{"compound": "gaseous InBr3(NCMe)", "system": "name: (acetonitrile)tribromoindium", "method": "PBE0-D3(BJ)//ωB97X-D3(BJ)", "remark": "not checked against measurements", "vertical ionization energy [eV]": 9.42, "adiabatic ionization energy [eV]": 8.96, "vertical electron affinity [eV]": 0.39, "adiabatic electron affinity (the anion is in loosely held pieces) [eV]": 2.12, "anion vertical detachment energy (the anion is in loosely held pieces) [eV]": 3.78}
{"compound": "gaseous TeHBr", "system": "name: bromohydridotellurium", "method": "r2SCAN-D4//ωB97X-D3(BJ)", "remark": "not checked against measurements", "vertical ionization energy [eV]": 8.64, "adiabatic ionization energy [eV]": 8.62, "vertical electron affinity [eV]": 0.93, "adiabatic electron affinity [eV]": 1.97, "anion vertical detachment energy [eV]": 2.73}
{"compound": "gaseous SiMe3(NHSiMe3)", "system": "name: hexamethyldisilazane (HMDS)", "method": "CCSD(T)//ωB97X-D3(BJ)", "remark": "not checked against measurements", "vertical ionization energy [eV]": 8.86, "adiabatic ionization energy [eV]": 8.39}
{"compound": "gaseous Nb(O)H3", "system": "name: trihydridooxoniobium", "method": "r2SCAN-D4//ωB97X-D3(BJ)", "remark": "not checked against measurements", "vertical ionization energy [eV]": 11.30, "adiabatic ionization energy (the cation is rearranged) [eV]": 8.33, "vertical electron affinity [eV]": 1.07, "adiabatic electron affinity [eV]": 1.49, "anion vertical detachment energy [eV]": 1.79}